Computed values

hydroxylated m-HfO2(-111) with terminal and bridging OH coverages of 2.3 and 2.3 nm⁻², surface Hf atom (bonded to 6 O, and to O of the adsorbate; 1.6 Å below the adsorbate-free surface's top heavy atom) beside the adsorbed product of the step O-AlMeCl* + H2O → O-AlCl(OH)* + CH4 (earlier: AlMe2Cl monomer binds at O-H and loses Me as CH4), adsorbate coverage of 0.76 per nm²
functional: r2SCAN ΔSCF on r2SCAN+rVV10 geometries
remark: its lab check passed, but had no case like this; its calibration, in a metal, may not carry over; the product may have lower forms; less sure for a transition metal in a compound
core-level Hf 4f7/2 binding energy (from the vacuum level of the adsorbate-free surface, calibrated to one measured line): 21.55 eV